CsTiS$_2$O$_8$ (P-1) was studied in hybrid DFT (HSE06), where its theoretical least direct gap equals 3.00 eV.
Within r2SCAN+U, Ni$_2$AgKF$_6$ (P4/mmm) is found to have a theoretical least direct gap of 3.66 eV.
stannite Cu2MnSnSe4 (I-42m) was studied in hybrid DFT (HSE06), where its theoretical least direct gap equals 0.86 eV. In the lab, Cu2MnSnSe4 (kesterite, I-4) shows a band gap of 0.88 eV (direct).
Al$_{13}$In$_3$S$_{21}$ (Cm) was studied in DFT (r2SCAN), where its theoretical least direct gap equals 3.33 eV.